Computed values

Within r²SCAN, Ti3NbSn2 (P-3m1) is found to have an E_form of -0.38 eV atom⁻¹.

BaMg3Zn2 (C2/m) was studied in r²SCAN, where its E_form equals -0.14 eV atom⁻¹.

Within r2SCAN+U+rVV10, Rb2Cu3PaCl12 (C2/m) is found to have an E_form of -1.51 eV atom⁻¹.

Within r²SCAN, MnNiRhIn (F-43m) is found to have an E_form of -0.37 eV atom⁻¹.

Within r²SCAN, Fe2IrPt (P4/mmm) is found to have an E_form of -0.28 eV atom⁻¹.

Within r²SCAN, Rh5AuIn4 (P4/mmm) is found to have an E_form of -0.39 eV atom⁻¹.

Within r2SCAN+rVV10, C11H17NO3 (P1) is found to have an E_form of -0.25 eV atom⁻¹.

TiPt4Zn3 (Pmma) was studied in r²SCAN, where its E_form equals -0.76 eV atom⁻¹.

Within r2SCAN+rVV10, C12H22CoO6 (P-1) is found to have an E_form of -0.41 eV atom⁻¹.

Within r²SCAN, YSc3Fe (Pm-3m) is found to have an E_form of 0.12 eV atom⁻¹.

Mg3Zr2In3 (Pmmm) was studied in r²SCAN, where its E_form equals -0.34 eV atom⁻¹.

Cs4OIBr (P21/m) was studied in r2SCAN+rVV10, where its E_form equals -1.58 eV atom⁻¹.

Within r²SCAN, Pt9CuGa2 (P4/mmm) is found to have an E_form of -0.33 eV atom⁻¹.

Mg2ZnAl3 (R-3m) was studied in r²SCAN, where its E_form equals -0.03 eV atom⁻¹.

Within r²SCAN, LaRu2Ga3 (P6/mmm) is found to have an E_form of -0.46 eV atom⁻¹.

ordered SnSe0.5S1.5 (Cm) was studied in r2SCAN+rVV10, where its E_form equals -0.49 eV atom⁻¹.

SbSeF (P3m1) was studied in r2SCAN+rVV10, where its E_form equals -1.17 eV atom⁻¹.

Within r²SCAN, La3Ag9Au2 (Immm) is found to have an E_form of -0.30 eV atom⁻¹.

Within r²SCAN, Nb3Rh2Ir3 (Pmmm) is found to have an E_form of -0.57 eV atom⁻¹.

AgSeBr4 (C2/c) was studied in r2SCAN+rVV10, where its E_form equals -0.19 eV atom⁻¹.

Y9Mg4Pt (P63/mmc) was studied in r²SCAN, where its E_form equals -0.29 eV atom⁻¹.

Within r²SCAN, La2Cu5Si3 (Ibam) is found to have an E_form of -0.47 eV atom⁻¹.

Sr6In5Ga (Cmmm) was studied in r²SCAN, where its E_form equals -0.51 eV atom⁻¹.

Within r²SCAN, hexagonal RbMgF3 (P63/mmc) is found to have an E_form of -3.54 eV atom⁻¹.

Within r²SCAN, Hf4PdPt (P4/mmm) is found to have an E_form of -0.66 eV atom⁻¹.

Within r²SCAN, LiScPdAl (F-43m) is found to have an E_form of -0.67 eV atom⁻¹.

Within r2SCAN+rVV10, Rb4SnGeTe6 (P1) is found to have an E_form of -0.79 eV atom⁻¹.

Within r2SCAN+rVV10, C10H10N4NiS4 (C2/c) is found to have an E_form of 0.02 eV atom⁻¹.

Within r²SCAN, Zr3Rh4Cu (Pmmm) is found to have an E_form of -0.76 eV atom⁻¹.

Within r²SCAN, RhPd2 (I4/mmm) is found to have an E_form of 0.05 eV atom⁻¹.

YAuZn3 (Cmcm) was studied in r²SCAN, where its E_form equals -0.48 eV atom⁻¹.

AgZnF6 (R-3) was studied in r²SCAN, where its E_form equals -1.57 eV atom⁻¹.